Calculated properties

bare Rh(111), Al atom (in CH3Al; bonded to C, and to 3 Rh of the surface) of the adsorbed product of the step AlMe2* → AlMe* + Me* (earlier: AlMe3 monomer dissociates at its bond to Me), coverage 1.01 per nm²
functional: PBEsol ΔSCF on r²SCAN+rVV10 geometries
remark: not checked against measurements; the product may have lower forms
core-level Al 2p3/2 binding-energy shift (relative to Al bonded to 3 C in gaseous AlMe3, after adding the adsorbate-free surface's work function): -1.79 eV

hydroxylated α-Al2O3(0001), with 5.1 terminal OH and 5.1 bridging OH per nm², surface Al atom (bonded to 5 O; 1.6 Å below the adsorbate-free surface's top heavy atom) beside reacted BCl3 (split into BCl2 (on O) and Cl (on Al)), coverage 0.73 per nm²
functional: PBEsol ΔSCF on r²SCAN+rVV10 geometries
remark: its lab check passed, but had no case like this; other products may be lower
Al 2p3/2 binding energy shift relative to the substrate peak: 0.58 eV

AlN(0001) with 75% F coverage relative to the top-layer Al sites, surface Al atom (bonded to F and 3 N; 1.7 Å below the adsorbate-free surface's top heavy atom) beside intact adsorbed NH3, coverage 1.00 per nm²
functional: PBEsol ΔSCF on r²SCAN+rVV10 geometries
remark: its lab check passed, but had no case like this; the slab has an unscreened polarization field; the slab's own field lowers the top's lines by roughly 0.55 eV against the substrate's; a bond of the surface opens
Al 2p3/2 binding energy shift relative to the substrate peak: -0.22 eV

Si0.5Ge0.5(100) with all dimers as OH–Si–Ge–H, alternating in orientation along the row, Al atom (in C2H6Al; bonded to 2 C, and to O of the surface) of reacted AlMe3 (split into C2H7AlO (with OH from the slab, with no bond to the surface) and CH3 (on Si)), coverage 0.82 per nm²
functional: r²SCAN ΔSCF on r²SCAN+rVV10 geometries
remark: not checked against measurements; one random arrangement of the alloy; other products may be lower
aluminum 2p3/2 core-electron binding energy shift (ΔCEBE) from Al bonded to 3 C in an isolated Al(CH₃)₃ molecule: -1.52 eV
ΔE_IS(Al 2p3/2) relative to Al bonded to 3 C in gaseous AlMe3: 0.16 eV
ΔBE_FS of Al 2p3/2 relative to Al bonded to 3 C in gaseous TMA: -1.68 eV

clean β-Si3N4(10-10) surface, Al atom (in CH3Al; bonded to C, and to 3 N of the surface) of reacted AlMe3 (split into CH3Al (on N) and 2 × CH3 (on Si)), coverage 0.76 per nm²
functional: r²SCAN ΔSCF on r²SCAN+rVV10 geometries
remark: not checked against measurements; other products may be lower
aluminum 2p3/2 core-electron binding energy shift (ΔCEBE) from Al bonded to 3 C in an isolated Al(CH₃)₃ molecule: 0.27 eV
ΔE_IS(Al 2p3/2) relative to Al bonded to 3 C in gaseous AlMe3: 1.76 eV
ΔBE_FS of Al 2p3/2 relative to Al bonded to 3 C in gaseous TMA: -1.49 eV

hydroxylated (111)-oriented slab of bixbyite Y2O3 with 3.1 bridged OH groups per nm², Al atom (in C2H6Al; bonded to 2 C, and to 2 O of the surface) of the adsorbed product of the step O-H* + AlMe3 → O-AlMe2* + CH4, coverage 0.52 per nm²
functional: HSE06 ΔSCF on r²SCAN+rVV10 geometries
remark: not checked against measurements; the product may have lower forms
aluminum 2p3/2 core-electron binding energy shift (ΔCEBE) from Al bonded to 3 C in an isolated Al(CH₃)₃ molecule: -2.79 eV

pristine tantalum (110) substrate, Al atom (in CH3Al; bonded to C, and to 4 Ta of the surface) of the adsorbed product of the step AlMe2* → AlMe* + Me* (earlier: AlMe3 monomer dissociates at its bond to Me), coverage 0.81 per nm²
functional: PBEsol ΔSCF on r²SCAN+rVV10 geometries
remark: not checked against measurements; the product may have lower forms
core-level Al 2p3/2 binding-energy shift (relative to Al bonded to 3 C in gaseous AlMe3, after adding the adsorbate-free surface's work function): -2.35 eV

(0001) face of hexagonal-phase La2O3 after hydroxylation, with OH at an areal density of 10.0 nm⁻², Al atom (in C2H6Al; bonded to 2 C, and to 2 O of the surface) of the adsorbed product of the step O-H* + AlMe3 → O-AlMe2* + CH4, coverage 0.83 per nm²
functional: PBEsol ΔSCF on r²SCAN+rVV10 geometries
remark: not checked against measurements; one of several forms of this termination; the surface is metastable, as it has a lower form; the product may have lower forms; a little less sure, as it converged slowly
aluminum 2p3/2 core-electron binding energy shift (ΔCEBE) from Al bonded to 3 C in an isolated Al(CH₃)₃ molecule: -3.18 eV

Si(100)-(2×1), with one NH2 and one H on each dimer, and every NH2 on the same side of the row, Al atom (bonded to 3 C, and to N of the surface) of intact adsorbed AlMe3, coverage 0.85 per nm²
functional: PBEsol ΔSCF on r²SCAN+rVV10 geometries
remark: not checked against measurements
aluminum 2p3/2 core-electron binding energy shift (ΔCEBE) from Al bonded to 3 C in an isolated Al(CH₃)₃ molecule: -3.18 eV

InGaZnO4 (amorphous, 6.9 surface OH per nm²), Al atom (in C2H5Al; bonded to C, and to 3 O of the surface) of the adsorbed product of the step O-H* + O-AlEt2* → (O)2AlEt* + C2H6 (earlier: AlEt3 monomer binds at O-H and loses Et as C2H6), coverage 0.86 per nm²
functional: PBEsol ΔSCF on r²SCAN+rVV10 geometries
remark: not checked against measurements; one small patch, and a learned potential made the glass; the surface is metastable, as it has a lower form; the product may have lower forms
Al 2p3/2 BE shift vs. Al bonded to 3 C in AlEt3(g): -1.01 eV

pristine (101) facet of anatase TiO2, Al atom (bonded to 2 C and Cl, and to O of the surface) of intact adsorbed AlMe2Cl, coverage 0.86 per nm²
functional: HSE06 ΔSCF on r²SCAN+rVV10 geometries
remark: not checked against measurements
Al 2p3/2 core-level shift with respect to Al bound to 2 C and Cl in gaseous dimethylaluminum chloride: -2.08 eV

bare W(110), Al atom (bonded to 3 Cl, and to 3 W of the surface) of intact adsorbed AlCl3, coverage 0.88 per nm²
functional: RPBE ΔSCF on r²SCAN+rVV10 geometries
remark: not checked against measurements; at best metastable, as a reacted form is lower
XPS chemical shift of Al 2p3/2 vs. Al bonded to 3 Cl in AlCl3(g) (adsorbate-free surface work function added): -3.94 eV